[RPBE//rev-vdW-DF2] CHCHCHCHCHC(ads) → CCHCHCHCHC(ads) + H(ads) on RuAl(110) with mixed Al/Ru termination (remark: not checked against measurements): energy change of the surface reaction, each species adsorbed on its own = -0.28 eV
[r²SCAN molecular dynamics] WSe2, recoiling Se atom, 2H polytype, bonded to 3 W, 168-atom cell at 0 K, at r2SCAN+rVV10's lattice, kicked about 3° off [11-20], 47° from pointing at a bonded neighbour, on a line that passes 0.2 Å from the Se atom 3.3 Å ahead, one trajectory after a recoil of 29.7 eV: ΔE_pot at 60.79 fs (relative to the pristine crystal) = 16.31 eV, ΔE_pot at 91.85 fs (relative to the pristine crystal) = 20.90 eV, ΔE_pot at 141.93 fs (relative to the pristine crystal) = 23.43 eV, ΔE_pot at 206.41 fs (relative to the pristine crystal) = 18.80 eV, ΔE_pot at 308.83 fs (relative to the pristine crystal) = 18.34 eV, ΔE_pot at 465.91 fs (relative to the pristine crystal) = 18.49 eV
[LAK on r²SCAN geometries] non-crystalline In–Ga–Zn oxide with [In]:[Ga]:[Zn] = 1:1:2, Zn atom (neighbours O at 1.89, 1.91, 1.98 and 2.38 Å; nearest metal Ga at 2.79 Å; 2.49 Å from the defect) at an O vacancy (charge +2; the missing O was bonded to 4 Zn; nearest metals Zn at 2.2 Å, Zn at 2.5 Å, Zn at 2.6 Å, Ga at 3.3 Å and Ga at 3.6 Å) (remark: such values missed their lab check; a learned potential made the glass): ⁶⁷Zn quadrupolar coupling constant C_Q = 42.4 MHz, asymmetry parameter of the nuclear quadrupole interaction = 0.39
[r2SCAN] a-InGaO (In:Ga = 2:1), O atom (bonded to 3 In and 1 Ga; 2.59 Å from the defect) at an O vacancy (charge 0; the missing O was bonded to 2 In and 2 Ga; nearest metals In at 1.8 Å, Ga at 1.8 Å, In at 2.1 Å, Ga at 2.3 Å and Ga at 3.7 Å) (remark: not checked against measurements; a learned potential made the glass; with the core hole its sign may differ): initial-state O 1s core-level shift (CLS) from the mean O binding energy in the defect-free film = 0.00 eV, initial-state contribution to the O 1s binding energy shift, referenced to the same atom with no defect present = -0.07 eV
[rev-vdW-DF2] H elimination from the cod ligand, Cu(hfac)(cod)* → Cu(cyclo[CCH2CH2CHCHCH2CH2CH])(hfac)* + H*, on Al-terminated θ-CuAl2(001) at a CH3CH(CH2)CH3 precoverage of 1.6 nm⁻², 1.83 nm² cell, cod: 1,5-cyclooctadiene, hfac: hexafluoroacetylacetonate (remark: the layer has a lower arrangement that the search missed; the barrier may be too high, as the path starts above the reactants' lowest state; the barrier may be too low, as DFT didn't follow the whole path): d_TS(C-H), breaking bond = 1.41 angstrom, magnitude of the imaginary frequency at the transition state in the rigid-slab approximation = 758 cm-1, net charge on the adsorbate at the saddle point (Bader partitioning) = -2.95 e, ZPE difference between transition state and initial state = -0.18 eV
[harmonic transition-state theory on r²SCAN+rVV10//rev-vdW-DF2] the reaction SiH2I2* → SiH2I* + I* on Si-terminated PtSi(011) (axes b < a < c) precovered with 17.7 Pt per nm², 1.58 nm² cell (remark: the same calculation in rev-vdW-DF2 missed its lab check on clean surfaces' barriers; an adsorbed state may be short-lived; it may split as it lands; the saddle is mainly another motion than the bond's breaking; further bonds break past the saddle): decadic logarithm of the forward rate coefficient in s⁻¹ at 200 °C = 10.9, decadic logarithm of the forward rate coefficient in s⁻¹ at 300 °C = 11.1, decadic logarithm of the forward rate coefficient in s⁻¹ at 400 °C = 11.3
[r²SCAN+rVV10] a free-standing (001) film of 6 cation layers cut from polar orthorhombic (Pca21) ZrO2, polar axis c, 1×2 cell, with 2 × (OH⁻ added on the positive face and H⁺ added on the negative face), doped with 1 Ce for Zr per 53 Å² cell, dopants in the outermost cation layer at the polarization's positive face (remark: this method missed its lab check): segregation energy of Ce from the film's middle, negative if favorable = -0.599 eV per Ce
[HSE06-D3(BJ)//r²SCAN+rVV10] CoCl2(10-14) with a single extra CoCl2 formula unit, reaction Co* + 2 Cl* + en(g) → CoCl2(en)(g) (en = ethylenediamine) at the added Co atom (originally bonded to 4 Cl), 1.49 nm² cell (remark: not checked against measurements): total reaction energy per atom removed = -0.72 eV
[r²SCAN with semicore states] amorphous In-Ga-Zn oxide (In:Ga:Zn = 3:2:1), O atom (bonded to 1 Ga and 2 Zn at 1.84 to 1.92 Å), defect-free, quenched sample 4 (remark: such values missed their lab check; a learned potential made the glass): ¹⁷O quadrupole coupling constant (C_Q) = 5.30 MHz
[PBEsol on r²SCAN geometries] orthorhombic Hf0.5Zr0.5O2 between W(001) electrodes with 6.0 more O per nm², Si on Zr's site (3.5 Å into the orthorhombic Hf0.5Zr0.5O2 from the electrode's outer plane that the polarization points towards; nearest its centre are Si at 0.0 Å, O at 1.6 Å and O at 1.6 Å) in a stack (remark: atoms' shifts narrowly missed their lab check; one small model of the interface; the stack has a lower, rebuilt form; atoms move off their sites): defect-induced ΔE_B(Hf 4f) (initial state, one atom 3.1 Å from the defect center, higher of 2 distinct values there) = 0.31 eV, change in initial-state O 1s binding energy caused by the defect at one atom 3.1 Å from its centre = -0.09 eV, change in initial-state O 1s binding energy caused by the defect at one atom 3.3 Å from its centre = -0.09 eV, change in initial-state Hf 4f binding energy caused by the defect at one atom 3.5 Å from its centre = 0.13 eV, defect-induced O 1s BE shift without final-state effects (mean of 2 atoms 3.5 Å from the defect center) = 0.12 eV, change in initial-state O 1s binding energy caused by the defect at one atom 3.6 Å from its centre = -0.47 eV
[RPBE on rescaled r²SCAN geometries] Al3Sc [Pm-3m], free-standing 1.3 nm thick (110) film, 9 atomic layers, both faces Al-terminated, with 4.2 F atoms/nm² adsorbed in an ordered layer on the top face, 300 K, current along [001] (remark: not checked against measurements): G_ball/W (ΔE_F = -0.2 eV) = 9.24 G₀/nm, G_ball/W (ΔE_F = -0.1 eV) = 10.0 G₀/nm, G_ball/W (ΔE_F = +0.1 eV) = 8.41 G₀/nm, G_ball/W (ΔE_F = +0.2 eV) = 8.30 G₀/nm
[HISS] diamond (carbon), beryllium substitutional next to an oxygen substitutional (Be_C–O_C), net spin 1 μB at charge +1 and 0 μB at charge 0 (remark: from an extrapolated curve; such barriers missed their lab check, and real ones can be far lower): classical barrier for hole capture at charge state 0 (configuration-coordinate diagram) = 0.04 eV
[r2SCAN] amorphous In-Zn oxide (In:Zn = 1:3), Zn atom (with a share of the trapped electrons; neighbours O at 1.93 and 2.05 Å; nearest metal Zn at 2.37 Å; 1.65 Å from the defect) at an O vacancy with one H 3.2 Å away (charge -1; as H on metal; the missing O was bonded to 4 Zn; the metals nearest to the vacant site are Zn at 1.5 Å, Zn at 1.6 Å, Zn at 2.0 Å, Zn at 2.7 Å and Zn at 3.2 Å) (remark: such values missed their lab check; a learned potential made the glass; it may ionize in a larger cell; metals trap two of the electrons, and in HSE06 such forms are almost never as stable as charge +1; the sign means little, as η is near 1): ⁶⁷Zn quadrupolar coupling constant C_Q = 40.3 MHz, asymmetry parameter of the nuclear quadrupole interaction = 0.93
[HSE06 + one-dimensional multiphonon theory] diamond-cubic Ge [Fd-3m], Ga on Ge's site next to In on Ge's site, net spin 1 μB at charge -1 and 0 μB at charge -2 (remark: the pair isn't bound at some charges; such values missed their lab check badly, and real capture can be far faster): direct multiphonon-emission cross section for conduction-band electron capture at 300 K, q = -1 = 1.2e-17 cm², direct multiphonon-emission cross section for conduction-band electron capture at 150 K, q = -1 = 2.1e-18 cm², direct multiphonon-emission cross section for conduction-band electron capture at 450 K, q = -1 = 2.2e-17 cm², nonradiative electron capture coefficient at 300 K, direct multiphonon emission, for a center initially in charge state -1 = 3e-10 cm³/s, E_a of the electron capture cross section around 300 K, defect initially in charge state -1 = 0.05 eV
[HISS] zinc-blende gallium(III) arsenide, zinc-for-gallium substitution next to a vacancy on the arsenic sublattice (Zn_Ga–V_As), net spin 0 μB at charge +2 and 1 μB at charge +1 (remark: one charge is never the lowest (negative U); such barriers missed their lab check, and real ones can be far lower): E_b (Marcus), hole capture, q = +1 = 0.02 eV
[r2SCAN] 4H-silicon carbide [P63mc, #186], sulfur-for-carbon substitution next to a vacancy on the carbon sublattice (S_C–V_C), 4H polytype, charge 0, on the C site with 4 Si at 1.88 to 1.90 Å (remark: such values missed their lab check): initial-state C 1s core-level binding-energy shift relative to the perfect crystal (single atom 3.0 Å from the defect center, lower value of the 2 inequivalent sites at that distance) = -0.19 eV, C 1s BE shift vs. defect-free bulk in the initial-state approximation (single atom 3.0 Å from the defect centre, higher-valued of 2 environments at this distance) = -0.13 eV, initial-state ΔBE(C 1s) w.r.t. perfect crystal (one atom at r = 3.1 Å from defect center, 3rd highest value of 3 site types at this r) = -0.13 eV, initial-state ΔE_B(C 1s) w.r.t. perfect crystal (one atom at r = 3.1 Å from defect center, 2nd highest value of 3 site types at this r) = 0.08 eV, initial-state ΔE_B(C 1s) w.r.t. perfect crystal (mean of 4 atoms at r = 3.1 Å from defect center, highest-valued of 3 site types at this r) = 0.26 eV, mean C 1s BE shift vs. defect-free bulk in the initial-state approximation (2 atoms 3.2 Å from the defect centre, lower-valued of 2 groups at this distance) = 0.26 eV